hybrid DFT (HSE06) predicts that scheelite-type YVO4 (I41/a) (-2.4% biaxial strain in the (100) plane) has a calculated direct band gap of 4.394 eV, an energy difference ΔE with respect to the unstrained lattice of 10.40 meV atom⁻¹ and a mean in-plane stress σ$_∥$ (positive = tensile) of -5.756 GPa. As measured, unstrained YVO4 (I41/amd) has a band gap of 3.5 eV.
hybrid DFT (HSE06) gives chalcopyrite CdSiAs$_2$ a calculated direct band gap of 1.478 eV. In experiments on it, the band gap is 1.55 eV (chalcopyrite, at Γ).